Relaxed structures from a DFT study of Mg on Al's site near the interface of amorphous Al2O3 on amorphous InGa3Zn2O8

They can include metastable forms and reference structures, such as a clean host or a free molecule. Learned potentials proposed many of the starting structures, and made any amorphous part.

A periodic cell (Al51Ga30In10MgO158Zn20, charge -1), relaxed in r2SCAN:
270
Lattice="11 0 0 0 11 0 0 0 25.3497" pbc="T T T"
Ga 8.363 3.894 0.224
O 7.861 9.367 0.222
O 0.277 9.894 0.268
In 2.506 3.893 0.426
Zn 7.559 0.323 0.707
Zn 3.597 0.674 0.672
O 5.62 7.186 0.757
Ga 9.579 9.08 0.922
Ga 5.535 5.229 0.961
Ga 3.41 7.33 1.012
O 5.768 3.183 1.201
O 3.675 5.461 1.152
O 8.937 5.453 1.163
O 1.494 7.718 1.198
In 10.97 6.175 1.252
O 8.978 2.811 1.606
O 2.975 2.283 1.674
Zn 10.924 2.854 1.69
O 3.284 10.095 1.714
O 0.347 0.97 1.751
Zn 1.429 9.716 1.891
O 8.975 10.546 2.129
O 6.267 0.343 2.173
O 0.777 4.45 2.328
O 9.853 7.788 2.321
Ga 6.031 2.088 2.613
O 5.99 5.495 2.804
Zn 8.29 6.394 2.775
O 3.905 7.81 2.781
O 7.246 7.987 3.116
Ga 10.274 0.37 3.161
Zn 8.7 3.663 3.276
Ga 5.603 7.279 3.316
Ga 3.831 9.846 3.442
Ga 2.815 2.007 3.458
In 7.275 10.005 3.471
O 0.372 9.825 3.591
O 7.278 2.444 3.926
O 4.642 2.526 3.862
Zn 4.758 4.563 3.909
O 0.939 6.704 3.869
Ga 10.706 8.065 3.951
O 2.847 0.333 4.112
Ga 1.262 4.793 4.085
O 10.009 1.861 4.274
O 8.712 5.228 4.303
Zn 2.78 7.129 4.35
O 5.402 9.759 4.382
O 1.753 2.936 4.588
O 3.096 5.203 4.674
O 8.666 10.679 4.91
O 2.935 8.916 5.039
O 5.128 7.221 5.148
Zn 1.589 10.356 5.132
Ga 8.303 1.518 5.201
Ga 5.478 2.437 5.567
O 5.898 4.247 5.616
O 10.015 7.993 5.617
O 0.513 4.684 5.828
Zn 10.698 2.888 5.899
Ga 4.608 8.855 5.977
O 6.644 1.124 6.094
In 7.803 4.982 6.216
Zn 4.795 5.851 6.392
O 8.747 2.853 6.489
In 2.417 3.85 6.571
Zn 10.748 6.331 6.579
O 4.039 2.435 6.734
In 9.132 9.574 6.689
O 0.517 10.299 6.672
O 4.536 10.451 6.985
O 7.093 9.16 7.182
O 1.37 7.06 7.395
Ga 6.312 10.802 7.401
O 0.941 2.451 7.476
O 9.195 5.737 7.469
O 6.312 6.027 7.62
O 3.644 5.1 7.734
Ga 0.859 8.736 7.738
Zn 1.464 0.571 7.804
O 4.214 8.059 7.794
O 8.858 0.241 8.087
Ga 4.45 1.924 8.447
O 10.126 8.806 8.442
In 8.052 2.218 8.481
O 6.139 1.183 8.687
Zn 2.889 6.713 8.688
Ga 3.856 9.804 8.681
In 6.193 7.826 8.77
O 2.007 9.581 8.848
O 3.163 0.741 8.893
Ga 5.465 4.843 8.925
O 7.143 4.014 9.034
Zn 8.801 5.128 9.242
Ga 0.391 2.761 9.296
O 9.648 3.23 9.498
O 4.542 3.307 9.644
O 5.526 9.731 9.582
O 0.262 0.875 9.713
O 1.697 3.998 9.73
Ga 9.595 10.95 9.798
Ga 9.529 7.9 9.913
O 4.894 6.305 9.957
O 7.801 7.32 9.967
O 10.094 6.218 10.334
Zn 1.927 0.07 10.386
Zn 6.313 0.251 10.564
O 8.218 1.022 10.562
O 2.112 6.968 10.55
Ga 3.118 3.369 10.799
O 9.815 9.481 10.966
In 0.795 5.387 11.14
O 3.052 9.806 11.257
O 2.503 1.766 11.467
In 9.18 2.6 11.684
Zn 7.896 6.318 11.735
O 0.125 3.386 11.841
Ga 4.49 6.362 11.767
Ga 2.225 8.304 11.849
O 5.331 1.024 12.044
O 3.574 4.684 12.023
O 8.253 4.468 12.154
O 6.128 6.914 12.396
Zn 3.667 0.196 12.499
Ga 1.078 1.67 12.743
O 10.309 1.071 12.83
Ga 9.891 9.142 12.833
O 3.524 7.489 12.935
O 8.549 7.854 12.943
O 0.687 8.433 12.982
O 0.674 5.758 13.144
O 1.958 0.092 13.431
Ga 6.191 1.879 13.387
Ga 6.787 8.238 13.544
O 8.032 2.114 13.601
O 5.971 3.687 13.648
Mg 0.116 4.093 13.8
Zn 4.05 4.095 13.774
Al 7.808 4.115 13.842
O 6.616 10.037 13.761
O 1.525 2.822 14.038
Al 0.744 7.093 14.201
O 9.713 10.026 14.437
Ga 9.467 0.952 14.57
O 9.42 4.096 14.691
O 7.461 5.664 14.76
Al 3.761 7.519 14.777
O 4.218 5.72 14.986
O 3.391 9.328 15.049
O 5.543 1.368 15.103
O 5.77 7.643 15.077
Al 2.015 10.499 15.067
O 2.113 6.823 15.234
O 10.379 7.278 15.281
Al 6.515 10.855 15.291
O 3.355 3.457 15.563
Al 5.876 5.815 15.624
Al 8.835 6.442 15.653
O 10.574 1.938 15.84
Al 1.538 2.526 15.795
O 8.096 0.39 15.91
Al 2.581 5.163 15.869
Al 9.985 8.977 15.924
O 2.339 0.944 16.026
O 0.718 9.666 16.009
O 0.91 4.296 16.075
O 8.308 8.172 16.064
Al 4.853 2.704 16.165
Al 9.831 3.572 16.385
O 5.873 4.137 16.461
O 5.787 9.822 16.495
Al 6.636 8.22 16.719
Al 4.111 9.391 16.684
O 8.144 2.881 17.004
O 9.019 5.214 16.964
O 4.107 7.685 16.997
O 6.686 6.389 17.196
Al 7.365 4.443 17.375
Al 8.057 1.215 17.48
O 2.709 5.349 17.616
O 4.415 1.944 17.656
Al 1.224 9.64 17.735
O 2.985 10.206 17.653
O 1.644 2.537 17.784
Al 2.781 1.032 17.898
Al 2.962 7.017 18.148
O 10.267 9.121 18.08
O 10.403 3.474 18.194
Al 1.252 4.363 18.189
O 1.49 7.982 18.226
O 6.631 0.622 18.337
O 6.948 8.569 18.445
O 9.462 0.82 18.482
Al 0.032 1.816 18.535
O 0.198 5.76 18.547
O 0.988 0.203 18.584
Al 9.553 5.084 18.937
Al 7.333 6.861 18.923
Al 10.84 7.457 18.936
O 7.583 4.806 19.097
O 9.078 6.892 19.111
Al 5.232 1.57 19.21
Al 9.55 10.245 19.333
Al 6.479 10.08 19.37
O 3.499 0.95 19.668
O 4.84 9.367 19.683
O 3.546 6.839 19.787
O 1.943 4.269 20.018
O 6.048 2.935 20.126
O 6.053 6.473 20.101
O 8.055 10.075 20.232
O 0.558 1.89 20.256
Al 1.08 0.146 20.47
Al 6.237 4.727 20.515
O 5.818 0.487 20.633
O 2.211 9.748 20.599
O 9.873 4.711 20.663
O 0.288 7.505 20.66
Al 4.997 7.846 20.663
Al 3.88 10.493 20.676
Al 3.011 5.496 20.775
O 10.535 10.312 20.767
Al 1.391 3.06 21.205
O 4.446 4.621 21.375
Al 6.653 1.852 21.477
Al 0.133 5.837 21.511
Al 1.829 8.147 21.525
O 6.337 8.577 21.67
O 1.89 6.242 21.917
O 3.681 8.198 21.91
Al 7.698 9.571 21.897
O 8.335 2.35 21.977
O 7.272 4.888 22.032
Al 8.965 4.227 22.138
O 2.764 2.461 22.233
O 1.098 0.39 22.276
O 0.493 3.978 22.387
O 4.008 10.942 22.487
Al 10.72 10.169 22.584
Al 4.202 3.413 22.652
O 9.189 9.056 22.723
O 5.703 2.486 22.842
O 9.869 6.042 22.753
O 7.195 0.09 22.873
Al 2.567 0.837 23.036
O 0.905 8.816 23.036
Al 8.519 1.35 23.459
Al 6.654 5.765 23.451
O 5.077 6.38 23.474
Al 9.323 7.471 23.547
Al 4.287 7.902 23.505
Al 5.463 10.794 23.532
O 10.027 0.478 23.875
O 9.321 3.788 23.941
Al 0.088 3.973 24.063
O 7.657 7.105 24.056
O 5.441 9.142 24.18
O 4.088 3.491 24.418
O 2.154 0.569 24.695
O 2.95 8.006 24.651
Al 5.752 2.606 24.761
O 6.69 4.573 24.832
Al 1.122 8.38 24.781
O 5.172 0.873 24.898
O 7.584 1.922 24.866
O 0.964 5.17 25.001
O 10.335 7.695 24.992
O 0.551 2.601 25.083
Al 6.648 8.188 25.079
Al 0.44 0.753 25.222

A periodic cell (Al51Ga30In10MgO158Zn20, charge +1), relaxed in r2SCAN:
270
Lattice="11 0 0 0 11 0 0 0 25.3497" pbc="T T T"
Ga 8.353 3.904 0.224
O 7.852 9.38 0.223
O 0.265 9.906 0.278
In 2.495 3.91 0.447
Zn 7.558 0.334 0.714
Zn 3.581 0.69 0.688
O 5.594 7.2 0.735
Ga 9.572 9.093 0.925
Ga 5.524 5.232 0.957
Ga 3.426 7.351 0.997
O 8.947 5.463 1.147
O 5.766 3.192 1.205
O 3.67 5.478 1.161
O 1.505 7.733 1.193
In 10.979 6.191 1.252
O 8.973 2.82 1.602
O 2.968 2.296 1.685
Zn 10.919 2.866 1.701
O 3.283 10.105 1.72
O 0.351 0.983 1.765
Zn 1.43 9.719 1.896
O 8.977 10.561 2.131
O 6.262 0.358 2.178
O 0.786 4.461 2.325
O 9.862 7.804 2.327
Ga 6.033 2.102 2.618
Zn 8.296 6.422 2.74
O 6.008 5.505 2.788
O 3.923 7.829 2.774
O 7.251 8.01 3.083
Ga 10.278 0.381 3.166
Zn 8.684 3.705 3.248
Ga 5.618 7.286 3.299
Ga 3.854 9.867 3.438
Ga 2.816 2.019 3.469
In 7.284 10.021 3.46
O 0.376 9.839 3.605
O 7.284 2.475 3.925
O 4.643 2.551 3.863
Zn 4.769 4.588 3.899
O 0.944 6.72 3.866
Ga 10.713 8.077 3.957
O 2.873 0.347 4.13
Ga 1.267 4.814 4.078
O 10.025 1.872 4.283
O 8.74 5.267 4.277
Zn 2.792 7.139 4.307
O 5.42 9.784 4.396
O 1.755 2.952 4.602
O 3.106 5.22 4.67
O 8.665 10.702 4.908
O 2.956 8.909 5.035
O 5.184 7.224 5.139
Zn 1.61 10.34 5.118
Ga 8.324 1.554 5.19
Ga 5.485 2.47 5.555
O 5.913 4.273 5.613
O 10.084 8.043 5.657
O 0.536 4.723 5.832
Zn 10.722 2.926 5.868
Ga 4.628 8.849 5.95
O 6.665 1.171 6.091
In 7.838 5.01 6.171
Zn 4.838 5.874 6.401
O 8.76 2.903 6.483
In 2.452 3.897 6.545
Zn 10.782 6.355 6.601
O 4.048 2.439 6.736
In 9.163 9.613 6.674
O 0.638 10.338 6.732
O 4.562 10.452 6.984
O 7.149 9.189 7.241
Ga 6.342 10.826 7.336
O 0.961 2.505 7.472
O 9.204 5.774 7.457
O 1.343 7.092 7.509
O 6.368 6.004 7.634
Zn 1.595 0.68 7.703
O 3.672 5.122 7.737
O 4.279 8.045 7.751
Ga 0.903 8.795 7.808
O 8.93 0.315 8.005
Ga 4.481 1.913 8.438
In 8.066 2.231 8.458
O 10.151 8.973 8.534
O 6.159 1.148 8.686
Zn 2.945 6.754 8.67
Ga 3.913 9.771 8.652
In 6.252 7.817 8.774
O 3.17 0.743 8.891
Ga 5.516 4.844 8.929
O 2.11 9.477 8.973
O 7.18 4.004 9.157
Zn 8.828 5.146 9.217
Ga 0.399 2.761 9.273
O 9.661 3.218 9.543
O 4.574 3.309 9.624
O 1.697 4.011 9.743
O 5.491 9.653 9.663
Ga 9.663 10.863 9.689
O 0.284 0.889 9.755
O 4.939 6.322 9.935
Ga 9.577 7.903 9.94
O 7.862 7.278 9.993
Zn 1.921 0.024 10.333
O 10.194 6.22 10.259
Zn 6.331 0.188 10.544
O 8.252 0.91 10.51
O 2.26 7.012 10.62
Ga 3.161 3.413 10.765
O 9.866 9.469 11.01
In 0.911 5.464 11.087
O 2.556 1.863 11.538
O 2.946 9.929 11.458
In 9.155 2.461 11.627
Ga 4.494 6.428 11.723
O 0.176 3.281 11.85
Zn 7.962 6.291 11.776
Ga 2.254 8.346 11.932
O 5.341 1.022 11.995
O 3.564 4.742 11.998
O 8.579 4.474 12.317
O 6.167 6.846 12.411
Zn 3.641 0.347 12.541
Ga 1.02 1.746 12.631
O 10.324 1.071 12.906
Ga 9.901 9.139 12.857
O 0.466 5.837 13.046
O 3.603 7.542 12.951
O 8.57 7.84 12.971
O 0.73 8.498 13.092
Ga 6.208 1.802 13.356
O 8.031 1.994 13.541
O 6.061 3.646 13.538
Mg 10.563 4.258 13.455
Ga 6.792 8.221 13.529
O 1.952 0.434 13.592
Zn 4.214 4.135 13.675
O 6.616 10.022 13.762
Al 7.788 4.077 13.875
Al 0.705 7.071 14.209
O 1.107 3.296 14.333
O 9.687 10.006 14.473
Ga 9.41 0.906 14.591
O 9.295 3.862 14.804
O 7.503 5.664 14.76
Al 3.77 7.528 14.785
O 4.28 5.716 14.936
O 3.353 9.35 15.041
O 5.532 1.348 15.076
O 2.131 6.736 15.131
O 5.799 7.646 15.091
Al 1.982 10.508 15.085
Al 6.484 10.825 15.294
O 3.404 3.398 15.367
O 10.373 7.236 15.351
O 0.998 4.221 15.552
Al 5.913 5.832 15.608
Al 2.706 5.096 15.721
Al 8.796 6.462 15.756
O 8.052 0.384 15.939
Al 1.352 2.375 15.922
O 10.536 1.862 15.989
Al 9.986 8.967 15.963
O 0.701 9.671 16.028
O 2.303 0.933 16.09
Al 4.834 2.673 16.133
O 8.311 8.184 16.127
O 5.854 4.13 16.415
Al 9.605 3.425 16.482
O 5.749 9.799 16.501
Al 6.633 8.229 16.749
Al 4.073 9.368 16.694
O 4.016 7.635 16.911
O 8.961 5.148 16.988
O 8.011 2.821 17.138
O 6.679 6.376 17.202
Al 7.275 4.432 17.436
Al 7.972 1.135 17.548
O 2.565 5.267 17.479
O 4.382 1.959 17.652
O 2.957 10.186 17.668
O 1.6 2.603 17.759
Al 1.202 9.632 17.763
Al 2.767 1.013 17.935
Al 2.888 6.945 18.079
O 10.263 9.123 18.103
O 10.371 3.46 18.179
O 1.449 7.946 18.189
O 6.55 0.552 18.369
Al 1.29 4.333 18.411
O 9.416 0.796 18.511
O 6.907 8.542 18.483
O 0.98 0.233 18.573
Al 10.964 1.791 18.552
O 0.193 5.716 18.568
Al 10.823 7.437 18.942
Al 9.519 5.069 18.953
Al 7.308 6.844 18.964
O 7.549 4.812 19.136
O 9.065 6.875 19.074
Al 5.2 1.553 19.224
Al 9.528 10.226 19.364
Al 6.427 10.03 19.456
O 4.756 9.351 19.64
O 3.458 0.956 19.674
O 3.512 6.759 19.703
O 6.028 2.907 20.137
O 1.984 4.237 20.082
O 6.011 6.452 20.116
O 0.549 1.916 20.244
O 8.039 10.094 20.247
Al 1.065 0.161 20.482
Al 6.199 4.705 20.558
Al 4.955 7.838 20.618
O 2.175 9.75 20.593
O 5.752 0.459 20.655
O 9.859 4.704 20.67
O 0.256 7.499 20.66
Al 3.854 10.486 20.686
Al 3.019 5.513 20.83
O 10.526 10.326 20.777
Al 1.383 3.027 21.271
O 4.437 4.61 21.403
Al 6.633 1.812 21.501
Al 0.105 5.836 21.545
Al 1.786 8.16 21.534
O 6.31 8.638 21.555
O 1.861 6.255 21.922
O 3.653 8.158 21.867
Al 7.682 9.586 21.913
O 8.318 2.351 21.968
O 7.255 4.885 22.044
Al 8.936 4.212 22.144
O 1.081 0.427 22.274
O 2.763 2.451 22.267
O 0.483 3.991 22.4
O 3.972 10.915 22.498
Al 10.698 10.193 22.603
Al 4.196 3.407 22.685
O 9.171 9.066 22.728
O 9.838 6.042 22.767
O 7.172 0.118 22.857
O 5.687 2.472 22.855
O 0.889 8.84 23.036
Al 2.553 0.825 23.061
O 5.066 6.39 23.438
Al 8.518 1.383 23.471
Al 6.641 5.773 23.459
Al 4.271 7.907 23.479
Al 5.441 10.809 23.534
Al 9.309 7.481 23.56
O 10.014 0.489 23.879
O 9.309 3.759 23.936
O 7.636 7.127 24.044
Al 0.074 3.974 24.08
O 5.45 9.14 24.128
O 4.086 3.502 24.442
O 2.945 8.026 24.632
O 2.137 0.557 24.712
Al 5.741 2.601 24.779
O 6.685 4.59 24.837
Al 1.118 8.399 24.785
O 5.15 0.872 24.905
O 7.566 1.928 24.873
O 0.956 5.178 24.999
O 10.331 7.709 24.994
O 0.546 2.605 25.092
Al 6.636 8.207 25.077
Al 0.43 0.762 25.244

A periodic cell (Al51Ga30In10MgO158Zn20, net moment 1 μB), relaxed in r2SCAN:
270
Lattice="11 0 0 0 11 0 0 0 25.3497" pbc="T T T"
Ga 8.364 3.9 0.216
O 7.863 9.38 0.228
O 0.279 9.908 0.275
In 2.507 3.907 0.417
Zn 7.546 0.33 0.701
Zn 3.594 0.701 0.672
O 5.64 7.194 0.773
Ga 5.541 5.228 0.947
Ga 9.583 9.097 0.922
Ga 3.41 7.337 0.997
O 3.682 5.473 1.145
O 5.771 3.187 1.195
O 8.939 5.462 1.157
In 10.968 6.192 1.236
O 1.499 7.731 1.193
O 8.98 2.824 1.605
O 0.36 0.994 1.748
O 2.971 2.306 1.677
Zn 10.926 2.877 1.681
O 3.282 10.132 1.728
Zn 1.437 9.718 1.893
O 8.987 10.561 2.14
O 6.271 0.358 2.179
O 0.772 4.476 2.323
O 9.865 7.806 2.324
Ga 6.033 2.103 2.613
O 6.012 5.492 2.785
Zn 8.306 6.418 2.764
O 3.92 7.834 2.753
Ga 10.297 0.394 3.148
O 7.263 8.007 3.105
Ga 5.621 7.285 3.246
Zn 8.675 3.705 3.25
Ga 3.853 9.893 3.442
Ga 2.809 2.03 3.46
In 7.295 10.021 3.464
O 0.382 9.848 3.608
O 7.281 2.469 3.925
O 4.64 2.555 3.857
Zn 4.768 4.594 3.9
O 0.952 6.739 3.867
Ga 10.71 8.087 3.955
O 2.857 0.364 4.139
Ga 1.258 4.834 4.07
O 10.021 1.857 4.285
O 8.723 5.253 4.301
Zn 2.804 7.148 4.298
O 5.423 9.803 4.388
O 1.744 2.97 4.585
O 3.102 5.226 4.667
O 2.966 8.922 5.013
O 8.639 10.69 4.953
O 5.169 7.228 5.1
Zn 1.612 10.334 5.136
Ga 8.318 1.545 5.193
Ga 5.47 2.478 5.556
O 5.896 4.28 5.62
O 10.046 8.031 5.637
O 0.522 4.744 5.82
Zn 10.69 2.961 5.857
Ga 4.641 8.848 5.932
O 6.654 1.192 6.103
In 7.81 5.009 6.207
Zn 4.81 5.904 6.386
O 8.755 2.888 6.484
In 2.437 3.904 6.528
Zn 10.765 6.373 6.61
O 4.024 2.438 6.725
In 9.131 9.573 6.708
O 0.666 10.295 6.766
O 4.552 10.452 6.957
O 7.095 9.182 7.242
Ga 6.327 10.835 7.324
O 0.933 2.541 7.453
O 9.193 5.774 7.475
O 1.356 7.085 7.494
O 6.319 6.047 7.631
Zn 1.504 0.715 7.701
O 3.662 5.117 7.727
O 4.234 8.05 7.734
Ga 0.911 8.773 7.875
O 8.874 0.27 8.055
Ga 4.437 1.902 8.43
In 8.034 2.221 8.465
O 10.142 8.884 8.501
Ga 3.874 9.78 8.61
O 6.114 1.134 8.688
Zn 2.901 6.714 8.727
O 3.125 0.705 8.835
In 6.173 7.835 8.794
Ga 5.436 4.843 8.892
O 7.112 4.006 9.021
O 2.113 9.409 9.091
Zn 8.765 5.142 9.231
Ga 0.358 2.79 9.256
O 9.622 3.245 9.512
O 4.512 3.291 9.617
O 0.25 0.901 9.676
O 5.394 9.67 9.712
O 1.655 4.009 9.766
Ga 9.6 10.937 9.77
O 4.844 6.304 9.941
Ga 9.516 7.918 9.938
O 7.788 7.343 9.98
Zn 1.889 0.051 10.317
O 10.064 6.226 10.347
Zn 6.308 0.216 10.547
O 8.205 0.999 10.533
O 2.098 6.937 10.619
Ga 3.108 3.387 10.785
O 9.816 9.492 10.993
In 0.74 5.376 11.174
O 2.492 1.763 11.437
O 2.736 9.931 11.607
In 9.138 2.581 11.675
Zn 7.896 6.317 11.742
Ga 4.477 6.356 11.763
O 0.086 3.376 11.889
Ga 2.151 8.229 11.935
O 5.356 1.069 12.022
O 3.588 4.667 12.029
O 8.247 4.463 12.15
O 6.117 6.9 12.389
Zn 3.694 0.364 12.518
Ga 0.995 1.748 12.625
O 10.303 1.008 12.791
O 3.531 7.484 12.947
Ga 9.86 9.154 12.857
O 8.53 7.856 12.952
O 0.647 8.426 13.069
O 0.65 5.749 13.177
Ga 6.217 1.873 13.4
O 2.006 0.169 13.484
Ga 6.764 8.229 13.543
O 8.051 2.08 13.585
O 5.998 3.678 13.663
Zn 4.086 4.09 13.775
Al 7.816 4.128 13.843
O 6.591 10.032 13.756
Mg 0.14 4.085 13.896
O 1.533 2.731 14.017
Al 0.705 7.068 14.264
O 9.704 10.024 14.468
Ga 9.462 0.94 14.567
O 9.402 4.048 14.697
O 7.465 5.67 14.765
Al 3.761 7.5 14.793
O 4.217 5.703 14.991
O 5.528 1.354 15.093
O 5.759 7.632 15.081
O 3.387 9.306 15.059
Al 2.019 10.448 15.125
O 2.112 6.809 15.246
O 10.356 7.263 15.349
Al 6.502 10.838 15.293
O 3.354 3.433 15.541
Al 5.876 5.803 15.629
Al 8.798 6.454 15.708
O 10.569 1.92 15.836
Al 1.53 2.502 15.789
O 8.077 0.386 15.909
Al 2.577 5.138 15.86
O 2.332 0.925 16.016
O 0.91 4.277 15.97
Al 9.966 8.976 15.964
O 0.708 9.645 16.027
O 8.285 8.188 16.081
Al 4.847 2.689 16.167
Al 9.796 3.541 16.392
O 5.865 4.126 16.467
O 5.774 9.811 16.502
Al 6.618 8.213 16.735
Al 4.108 9.368 16.704
O 8.129 2.861 17.022
O 9.004 5.188 16.973
O 4.101 7.661 17
O 6.692 6.38 17.195
Al 7.35 4.421 17.393
Al 8.04 1.192 17.489
O 2.688 5.32 17.607
O 2.965 10.195 17.641
O 4.405 1.927 17.655
O 1.64 2.534 17.764
Al 1.21 9.624 17.759
Al 2.774 1.021 17.911
Al 2.948 6.99 18.145
O 10.261 9.115 18.083
O 10.409 3.463 18.183
Al 1.262 4.342 18.242
O 1.481 7.963 18.228
O 6.617 0.604 18.344
O 9.457 0.807 18.477
Al 0.022 1.802 18.531
O 6.934 8.554 18.46
O 0.987 0.202 18.58
O 0.197 5.74 18.55
Al 9.546 5.072 18.939
Al 7.327 6.848 18.934
Al 10.835 7.438 18.941
O 7.576 4.796 19.108
O 9.075 6.88 19.097
Al 5.222 1.557 19.215
Al 9.542 10.239 19.341
Al 6.466 10.066 19.388
O 3.485 0.94 19.669
O 4.817 9.359 19.666
O 3.542 6.819 19.779
O 1.952 4.254 20.026
O 6.039 2.921 20.129
O 6.043 6.461 20.104
O 0.559 1.891 20.247
O 8.05 10.076 20.235
Al 1.078 0.146 20.472
Al 6.226 4.715 20.524
O 5.801 0.471 20.637
Al 4.987 7.839 20.65
O 2.2 9.742 20.594
O 9.868 4.705 20.664
O 0.278 7.498 20.662
Al 3.873 10.481 20.682
Al 3.012 5.492 20.789
O 10.533 10.314 20.766
Al 1.391 3.047 21.215
O 4.446 4.617 21.384
Al 6.649 1.833 21.481
Al 0.128 5.83 21.521
Al 1.819 8.145 21.527
O 6.328 8.587 21.645
O 1.885 6.243 21.917
O 3.676 8.194 21.899
Al 7.693 9.572 21.901
O 8.331 2.349 21.97
O 7.266 4.887 22.033
Al 8.953 4.216 22.134
O 2.766 2.455 22.236
O 1.096 0.397 22.273
O 0.498 3.982 22.383
O 4.001 10.933 22.492
Al 10.715 10.175 22.586
Al 4.203 3.406 22.656
O 9.186 9.061 22.723
O 5.7 2.475 22.843
O 9.868 6.04 22.762
O 7.192 0.099 22.866
Al 2.565 0.834 23.038
O 0.901 8.823 23.034
Al 6.655 5.773 23.448
Al 8.523 1.359 23.459
O 5.078 6.391 23.484
Al 9.326 7.476 23.547
Al 4.29 7.914 23.495
Al 5.46 10.8 23.534
O 10.028 0.484 23.875
O 9.321 3.779 23.934
Al 0.087 3.984 24.059
O 7.658 7.115 24.051
O 5.451 9.146 24.173
O 4.092 3.494 24.419
O 2.954 8.025 24.644
O 2.153 0.574 24.696
Al 5.755 2.606 24.759
O 6.694 4.579 24.825
Al 1.124 8.396 24.779
O 5.175 0.874 24.903
O 7.585 1.928 24.865
O 0.966 5.183 24.992
O 10.336 7.71 24.992
O 0.555 2.614 25.079
Al 6.655 8.197 25.08
Al 0.441 0.766 25.221
